Simulation summary

[DFT (r2SCAN)] orthorhombic SrMg₂O₃ (strontium magnesium oxide) (Immm): net magnetization = 0.00 μ_B/atom
[r2SCAN+U] tetragonal Cu₃VO₅ (copper vanadium oxide) (P4/nmm): net magnetization = 0.03 μ_B/atom
[SCAN] Be4SiP4 (P-42m): net magnetization = 0.00 μ_B/atom
[DFT (r2SCAN)] β-LiPb (Pm-3m): net magnetization = 0.00 μ_B/atom
[r2SCAN+rVV10] monoclinic PtO(SeO₄) (C2/c): net magnetization = 0.00 μ_B/atom
[DFT (r2SCAN)] orthorhombic V₈WGe (vanadium tungsten germanide) (Amm2): net magnetization = 0.00 μ_B/atom
[r2SCAN+rVV10] MnZr3N5 (P21/c): net magnetization = 0.00 μ_B/atom
[r2SCAN+rVV10] triclinic Pb₃ZrO₅ (lead zirconium oxide) (P1̄): net magnetization = 0.00 μ_B/atom
[DFT (r2SCAN)] WMo2N3 (P-31m): net magnetization = 0.00 μ_B/atom
[r2SCAN+U] monoclinic FeVO₄ (iron vanadium oxide) (Cc): net magnetization = 0.00 μ_B/atom
[DFT (r2SCAN)] monoclinic Mg₃TiO₅ (magnesium titanium oxide) (C2/m): net magnetization = 0.00 μ_B/atom
[DFT (r2SCAN)] monoclinic ZnGeC (P2₁/c): net magnetization = 0.00 μ_B/atom
[DFT (r2SCAN)] orthorhombic Ba₂ZnZrS₅ (barium zinc zirconium sulfide) (Pmc2₁): net magnetization = 0.00 μ_B/atom
[DFT (r2SCAN)] orthorhombic Ba₂AgSbO₅ (Cmmm): net magnetization = 0.00 μ_B/atom
[DFT (r2SCAN)] orthorhombic Zn₃HfO₅ (zinc hafnium oxide) (Pnma): net magnetization = 0.00 μ_B/atom
[DFT (r2SCAN)] orthorhombic SrCaAgF₅ (strontium calcium silver fluoride) (P2₁2₁2₁): net magnetization = 0.00 μ_B/atom
[DFT (PBEsol)] orthorhombic TiNb₃S₆ (titanium niobium sulfide) (Cmc2₁): net magnetization = 0.07 μ_B/atom
[r2SCAN+rVV10] In2VAsSe6 (P21/m) (remark: the magnetic order is undecided): net magnetization = 0.19 μ_B/atom
[DFT (r2SCAN)] GaMoO2 (C2/m): net magnetization = 0.00 μ_B/atom
[hybrid DFT (HSE06)] tetragonal PrVO₄ (praseodymium vanadium oxide) (I4₁/amd) (remark: 4f moments left out): net magnetization = 0.00 μ_B/atom
[r2SCAN+rVV10] monoclinic SnGeO (C2/m): net magnetization = 0.00 μ_B/atom
[r2SCAN+U] epsilon-FeO(OH) (Pmn21): net magnetization = 0.00 μ_B/atom
[DFT (r2SCAN)] orthorhombic BaPdAl₂O₅ (barium palladium aluminum oxide) (I2₁2₁2₁): net magnetization = 0.00 μ_B/atom
[r2SCAN+U+rVV10] YCu3CrTc3O12 (R-3): net magnetization = 0.15 μ_B/atom
[r2SCAN+rVV10] triclinic ZrNbMoS₅ (zirconium niobium molybdenum sulfide) (P1̄): net magnetization = 0.00 μ_B/atom
[DFT (r2SCAN)] monoclinic Sr₂RhSe₃F (P2₁/c): net magnetization = 0.00 μ_B/atom
[hybrid DFT (HSE06)] MnO (P42/mnm): net magnetization = 0.00 μ_B/atom
[r2SCAN+rVV10] triclinic Bi₄Fe₂O₉ (bismuth iron oxide) (P1): net magnetization = 0.00 μ_B/atom
[DFT (r2SCAN)] CrOsO4 (Pnc2): net magnetization = 0.00 μ_B/atom
[r2SCAN+rVV10] triclinic Sc₂SnO₅ (scandium tin oxide) (P1̄): net magnetization = 0.00 μ_B/atom
[DFT (r2SCAN)] LuV2Zn4 (I4/mmm): net magnetization = 0.00 μ_B/atom
[DFT (r2SCAN)] B2 CoAl: net magnetization = 0.00 μ_B/atom